cubic Xe(111) grown on hexagonal Si₃N₄(0001), fit 2 by r²SCAN+rVV10 with HSE06 band edges -> valence offset (film less substrate) -2.38 eV, conduction offset (film less substrate) -1.20 eV
orthorhombic SrZrO₃(010) grown on tetragonal Ga₂AsP(100) [zincblende (110)] by r²SCAN+rVV10 with HSE06 band edges -> valence offset (film less substrate) -2.87 eV, conduction offset (film less substrate) 0.669 eV
cubic ZrOS(110) grown on cubic Si(110) by r²SCAN+rVV10 with HSE06 band edges -> valence offset (film less substrate) -2.11 eV, conduction offset (film less substrate) 0.258 eV
rhombohedral Th₃N₄(0001) grown on anosovite-type Ta₃N₅(001) by r²SCAN+rVV10 with HSE06 band edges -> valence offset (film less substrate) 0.939 eV, conduction offset (film less substrate) 0.939 eV
cubic LaAlO₃(110) grown on cubic LiI(110) by r²SCAN+rVV10 with HSE06 band edges -> valence offset (film less substrate) -1.68 eV, conduction offset (film less substrate) -1.78 eV
cubic BAs(110) grown on cubic GaSb(110) by r²SCAN+rVV10 with HSE06 band edges -> valence offset (film less substrate) -0.332 eV, conduction offset (film less substrate) 0.808 eV
low-pressure Mg₃BN₃(10-10) grown on orthorhombic MoO₃(100) by r²SCAN+rVV10 with HSE06 band edges -> valence offset (film less substrate) 2.35 eV, conduction offset (film less substrate) 1.73 eV
tetragonal SnO₂(100) grown on tetragonal BaSrTi₂O₆(100) [perovskite (110)] by r²SCAN+rVV10 with HSE06 band edges -> valence offset (film less substrate) -0.532 eV, conduction offset (film less substrate) -0.985 eV
F-43m AlAs(110) on Fm-3m PbS(100) by r²SCAN+rVV10 with HSE06 band edges -> valence offset (film less substrate) -0.182 eV, conduction offset (film less substrate) 1.35 eV
tetragonal MgF₂(100) grown on tetragonal AlInP₂(001) [zincblende (100)] by r²SCAN+rVV10 with HSE06 band edges -> valence offset (film less substrate) -6.99 eV, conduction offset (film less substrate) 0.456 eV
cubic NaBr(100) grown on orthorhombic KAuO₂(010) by r²SCAN+rVV10 with HSE06 band edges -> valence offset (film less substrate) -2.66 eV, conduction offset (film less substrate) -0.227 eV
F-43m BeSe(110) on Pnma GdAlO3(110), fit 3 by r²SCAN+rVV10 with HSE06 band edges (remark: 4f levels left out) -> valence offset (film less substrate) 2.69 eV, conduction offset (film less substrate) -0.811 eV
SiO₂(100) [P4₁2₁2] grown on cubic CdS(110) by r²SCAN+rVV10 with HSE06 band edges -> valence offset (film less substrate) -2.84 eV, conduction offset (film less substrate) 2.60 eV
P3121 BaZnO2(0001) on C2/m As2Te3(100) by r²SCAN+rVV10 with HSE06 band edges -> valence offset (film less substrate) -1.77 eV, conduction offset (film less substrate) 1.55 eV
F-43m GaSb(110) on Pnma Ca2Si(011) by r²SCAN+rVV10 with HSE06 band edges -> valence offset (film less substrate) -0.371 eV, conduction offset (film less substrate) -0.433 eV
tetragonal Ag₂BaGeS₄(001) grown on t-HfO₂(001) by r²SCAN+rVV10 with HSE06 band edges -> valence offset (film less substrate) 3.35 eV, conduction offset (film less substrate) -1.33 eV